r2SCAN+U+rVV10 gives Br₄MnSn (C2/m) a hole mass (at 12° from the normal to the ab plane) of 0.43 m_e, a hole mass (along b) of 1.1 m_e and a hole mass (at 12° from a) of 1.7 m_e.
r2SCAN predicts that SrFeOSe (Pnma) has a nearest neighbours (Fe–O) of 1.89 Å, a nearest neighbours (Sr–O) of 2.47 Å and a nearest neighbours (Fe–Se) of 2.59 Å.